Simulation summary

1. SrPt₂Bi₂ intermetallic (space group P4/nmm, no. 129): r²SCAN+rVV10 CIELAB lightness 78, CIELAB red-green coordinate a* -1, b* value 15, colour coordinate C* (CIELAB) 15
2. Br4 F2 Rb2 Tc1 (space group C2/m, no. 12): DFT-HSE06 calculated minimum direct energy gap 2.92 eV
3. cubic perovskite RbSrCl₃: r²SCAN+rVV10 mean Rb Bader volume 35.0 Å3, mean Sr Bader volume 17.6 Å3, mean Cl Bader volume 39.9 Å3
4. TlBrCl4 (space group C2/c): r²SCAN+rVV10 effective mass of electrons along the crystallographic b axis 1.2 m₀, me* (⊥ ab) 1.2 m₀, electron effective mass along the a axis 1.9 m₀